First-principles data

Q: What does r2SCAN give for Sr3ZrTi2N6 [#59]?
A: The modulus of rigidity (G) is 52 GPa and the tensile modulus is 138 GPa.

Task: estimate the r2SCAN result for RhCdSn [#38].
Answer: modulus of rigidity (G) 45 GPa and tensile modulus 119 GPa

Task: estimate the r2SCAN result for HfSeS [#156].
Answer: modulus of rigidity (G) 19 GPa and tensile modulus 46 GPa

Task: estimate the r2SCAN+rVV10 result for Ba4Zn5As4O3 [#53].
Answer: modulus of rigidity (G) 36 GPa and tensile modulus 90 GPa

Q: What does r2SCAN give for ordered Ge0.75Si0.25O2 [#152]?
A: The modulus of rigidity (G) is 31 GPa and the tensile modulus is 75 GPa.

Q: What does r2SCAN+rVV10 give for SnTaS2 [P63/mmc]?
A: The modulus of rigidity (G) is 33 GPa and the tensile modulus is 89 GPa.

Task: estimate the r2SCAN+rVV10 result for CuPF6 [#148].
Answer: modulus of rigidity (G) 7 GPa and tensile modulus 20 GPa

Q: What does r2SCAN give for NaCuAl2S4 [Pmn21]?
A: The modulus of rigidity (G) is 22 GPa and the tensile modulus is 59 GPa.

Task: estimate the r2SCAN result for Lu2MgZrN4 [#139].
Answer: modulus of rigidity (G) 147 GPa and tensile modulus 350 GPa

Task: estimate the r2SCAN result for HfZn [#221].
Answer: modulus of rigidity (G) 55 GPa and tensile modulus 143 GPa

Task: estimate the r2SCAN result for CaYCrNbO6 [#7].
Answer: modulus of rigidity (G) 87 GPa and tensile modulus 226 GPa

Q: What does r2SCAN give for ZrTi4N6 [#63]?
A: The modulus of rigidity (G) is 168 GPa and the tensile modulus is 416 GPa.